Calculated properties

Crystal; Space group; System; Method; Remark; Result
stannite CuZn2GaSe4; I-42m; -; HSE; -; κ_L along the highest-κ_L direction (BTE, HSE06, 300 K) 9.26 W/mK
barium phosphide (Ba4P); #166; -; r²SCAN; -; "maximum local magnetic moment 0.09 Bohr magnetons; magnetization 0.04 T; absolute DOS spin polarization at E_F 9 %"
neodymium aluminum selenide (Nd5AlSe4); #87; -; r²SCAN+rVV10; 4f moments left out; net spin moment 0.00 μB/atom
lithium sulfide (Li2S2); #136; -; HSE; -; calculated direct band gap 3.41 eV
BiMnO3; Pnma; -; r²SCAN+U; -; "phonon mean free path at 50% cumulative lattice thermal conductivity at 300 K (BTE, r2SCAN+U) 2.9 nm; four-phonon contribution to the total scattering rate of heat-carrying phonons at 300 K (BTE, r2SCAN+U) 22.7 %"
Tb-Pd-Cu compound TbPd2Cu3; #191; -; r²SCAN; -; "G-modulus 54 GPa; E 142 GPa"
RbCO2N3; #6; -; G0W0 with spin-orbit coupling; -; calculated E_g 7.33 eV
Mg3SeS2; Cc; (010) surface, atoms: as cut; r²SCAN; -; "ionization energy (IE) calculated with a semilocal XC functional 5.61 eV; electron affinity E_ea calculated with a semilocal XC functional 1.86 eV"
zirconium telluride (ZrTe4); #11; -; r²SCAN; -; bulk elastic modulus 15 GPa
barium copper tin sulfide (BaCu2SnS4); #152; -; strained cells' stresses (r²SCAN+rVV10); -; longitudinal modulus C_L as entered in AMSET 100 GPa
Zr-Fe-Ga compound ZrFe6Ga6; #71; -; r²SCAN; -; bulk elastic modulus 135 GPa
Pb2B2O5; #14; -; r²SCAN+rVV10; -; cell volume per atom 13.7 Å³ per atom
Zn3Al2SeS5; #1; -; HSE; -; cell volume per atom 21.7 Å³ per atom
Zn2TeSe; I-42d; -; PBEsol, with HSE06's band energies; -; "acoustic-phonon resistivity share ρ_ac/ρ for electrons (nearest 5%) 5 %; electron momentum relaxation time 75 fs; μ_e (best axis, full e–ph matrix elements) 1000 cm²/(V s); magnitude of the Seebeck coefficient at an electron concentration of 10¹⁸ cm⁻³ in that model 200 μV K⁻¹; electron density-of-states effective mass (HSE06) 0.12 mₑ; acoustic scattering fraction of the p-type resistivity ρ_ac/ρ (nearest 5%) 5 %"
wurtzstannite Cu2CdGeS4; -; -; BSE on r²SCAN; -; "sulfur K-edge XANES linear dichroic signal 0.22 Mb; redshift of the first sulfur K-edge peak from the conduction band onset by the Bethe-Salpeter equation 0.3 eV"
yttrium molybdenum oxide (YMoO3); #62; start: r²SCAN; G₀W₀@r²SCAN; -; "fundamental gap from single-shot GW on top of r²SCAN 2.44 eV; spin-conserving E_g^dir (G0W0/r²SCAN) 2.44 eV; splitting between majority- and minority-spin conduction band minima in r²SCAN-based G0W0 0.00 eV; spin splitting ΔE_VBM (G₀W₀/r²SCAN) 0.00 eV"
ZnAlCrO4; Imma; -; r²SCAN+U; -; net spin moment 0.00 μB/atom
lanthanum bismuth telluride (La2BiTe); #141; -; r²SCAN+rVV10, for the best-conducting or the mean polarisation; -; ħω_p of the lowest plasmon (most conductive polarisation or polarisation average) 1.16 eV
barium indium oxide (Ba3In4O9); #155; (10-14) facet; r²SCAN+rVV10; -; surface formation energy 1.26 J m⁻²
Ag2InGaS4; I-42m; -; r²SCAN; -; net spin moment 0.00 μB/atom
gallium niobium oxide (GaNbO4); #12; -; r²SCAN; -; calculated E_g 4.05 eV
yttrium gallium oxide (Y3GaO6); #36; (221) facet; r²SCAN; may be polar; surface formation energy 1.26 J m⁻²
Sb4SiTe7; #164; -; r²SCAN+D4; -; E_f -0.06 eV/atom
Ag2Ga2Se3S; #5; -; r²SCAN; -; cell volume per atom 23.9 Å³ per atom